DFT results

compound; symmetry; case; theory; result
monoclinic Hf3ZrNi4Ga2Bi2; C2, monoclinic; -; HSE06; formation energy -0.62 eV/atom
orthorhombic CaAu2Zn5; Immm, orthorhombic; neutral C at an interstitial site, 24-atom cell; PBEsol; largest shift of a host atom 0.467 Å